First-principles data

Q: What does r²SCAN+rVV10 give for KCmTe4 [P4/nbm]?
A: The total magnetic moment is 0.00 μB per formula unit.

Q: What does r²SCAN+rVV10 give for ZnCoBaP [P4/nmm] (remark: elastically unstable)?
A: The mass per unit volume is 5.67 g cm⁻³.

Task: estimate the r²SCAN result for Ir8ScY3 [R3m].
Answer: average QTAIM atomic volume of Y 13.8 Å³, average QTAIM atomic volume of Sc 11.0 Å³ and average QTAIM atomic volume of Ir 19.8 Å³

Task: estimate the r²SCAN result for AlPt2Sc2 [C2/c].
Answer: plasma frequency ωp 3.09 eV, Fermi velocity vF (rms) 3.48 ×10⁵ m/s, electrical resistivity times electron MFP 19.4 ×10⁻¹⁶ Ω m², minimum plasma frequency 2.20 eV, ωp,max 3.82 eV and ρλ product along the best axis 13.3 ×10⁻¹⁶ Ω m²

Q: What does HSE give for C10H11NO3S [P-1]?
A: The theoretical Eg is 3.46 eV.

Q: What does r²SCAN+rVV10 give for C5H5AgO4 [P21]?
A: The B/G is 3.22, the longitudinal elastic wave velocity (vl) is 3.04 km s⁻¹, the vt is 1.42 km s⁻¹, the average sound velocity is 1.60 km s⁻¹, the Debye temp. is 223 K and the amorphous limit of the lattice thermal conductivity is 0.72 W/m·K.

Task: estimate the r²SCAN result for Ni2CeLaGe4 [Amm2].
Answer: DOS at EF 0.57 per eV per atom

Q: What does r²SCAN give for In2PdMg8 [I4/mmm]?
A: The absorptive part of the interband relative permittivity at 3 eV is 6.9 and the absorptive part of the interband relative permittivity at 5 eV is 1.5.

Task: estimate the r²SCAN result for KPuO6As [P-1].
Answer: magnetic moment per atom 0.22 μ_B/atom

Q: What does r²SCAN give for In2Ti3Hf3 [Immm]?
A: The n(In 5p) per atom summed over filled states is 2.4 and the barycentre of the filled part of the In 5p band referenced to the Fermi energy is -3.09 eV.

Q: What does r²SCAN give for SrB2S4 [Cccm]?
A: The energy above the convex hull is 0.0 meV/atom, the cohesive energy is 4.81 eV/atom and the mass per unit volume is 2.87 g cm⁻³.

Task: estimate the HSE result for SnZnTl2Cl6 [P1].
Answer: theoretical direct band gap 3.82 eV, theoretical fundamental gap including spin–orbit effects 3.62 eV and theoretical min. direct gap (incl. SOC) 3.64 eV